Calculated properties

Crystal & Space group & Theory & Remark & Result \\
\hline
Cs$_2$TlAsI$_6$ & Fm-3m & r2SCAN+rVV10 & - & mean atomic volume 44.5 Å³/atom \\
V$_3$RuP$_4$ & Cmce & DFT-r2SCAN & - & calculated VBM–CBM gap 0.00 eV \\
L21 ScCo$_2$Ga & - & DFT-r2SCAN & - & E$_{form}$ -0.35 eV per atom \\
In$_4$P$_2$S$_3$ & Imm2 & DFT-r2SCAN & - & calculated density 4.24 g/cm^3; energy above the convex hull of competing phases 37 meV per atom; E$_{coh}$ per atom 3.36 eV per atom \\
Cs2CuSb & Cmcm & HSEsol & - & magnetic moment per atom 0.00 μB/atom \\
orthorhombic Ca2Si & Pnma & LAK & - & magnetic moment per atom 0.00 μB/atom \\
Li$_4$AgF$_5$ & R-3m & r2SCAN+rVV10 & - & magnetic moment per atom 0.00 μB/atom \\
Hf$_4$Mn$_5$Fe$_3$ & Amm2 & DFT-r2SCAN & - & E$_{form}$ -0.16 eV per atom \\
BaSn$_2$As$_2$ & P-3m1 & DFT-HSE06 & - & calculated minimum direct energy gap 0.19 eV; calculated density 5.52 g/cm^3 \\
Y2Fe15Al2 & R-3m & DFT-r2SCAN & - & largest site-resolved magnetic moment 2.80 μB; saturation magnetization 1.61 T; abs(P(E$_F$)) 41 %; energetic preference for ferromagnetism over the lowest-lying alternative ordering 116 meV per magnetic atom \\
MnTcO$_3$ & P-1 & r2SCAN+U & - & E$_{form}$ -1.85 eV per atom \\
SrP$_2$N$_4$ & I-4 & DFT-r2SCAN & - & mean atomic volume 12.9 Å³/atom \\
YOI & P4/nmm & r2SCAN+rVV10 & - & calculated minimum direct energy gap 4.17 eV \\
Ca$_3$SbBr$_6$ & P-3m1 & DFT-HSE06 & - & calculated VBM–CBM gap 2.00 eV \\
Pu5Nb2O12 & C2/m & DFT-r2SCAN & the magnetic order is undecided & largest site-resolved magnetic moment 4.27 μB; saturation magnetization 1.02 T; abs(P(E$_F$)) 100 %; energetic preference for ferromagnetism over the lowest-lying alternative ordering 1 meV per magnetic atom \\
Ca$_3$ScAs$_3$ & R3c & a learned potential, on a structure that the potential relaxed and DFT didn't & - & MLIP-relaxed volume (no DFT relaxation) 23.51 Å³/atom; MLFF formation energy E$_{form}$ of the MLFF-optimised structure without DFT re-optimisation -1.366 eV per atom; ML-potential decomposition energy (negative if stable, structure relaxed by the potential and not by DFT) 4 meV per atom \\
IrSeBr & Pnma & evGW0 & - & calculated VBM–CBM gap 0.83 eV \\
NaNi$_2$O$_4$ & P2/m & DFT-r2SCAN & - & calculated minimum direct energy gap 0.44 eV \\
Hf$_2$VCo$_4$NiB$_2$ & P4/mbm & DFT-r2SCAN & - & largest site-resolved magnetic moment 1.01 μB; saturation magnetization 0.43 T; abs(P(E$_F$)) 81 %; energetic preference for ferromagnetism over the lowest-lying alternative ordering 8.1 meV per magnetic atom \\
NiZnGe & I4/mmm & DFT-r2SCAN & - & E$_{form}$ -0.18 eV per atom \\
EuBi(BO3)2 & R-3 & DFT-r2SCAN & - & E$_{form}$ -2.46 eV per atom \\
cubic Ti$_2$C & - & DFT-r2SCAN & - & magnetic moment per atom 0.00 μB/atom \\
Si$_3$(PO$_4$)N$_3$ & R3m & DFT-r2SCAN & - & calculated VBM–CBM gap 5.63 eV \\
SrCrF4 & I4/mcm & r2SCAN+U & the magnetic order is undecided & magnetic moment per atom 0.67 μB/atom \\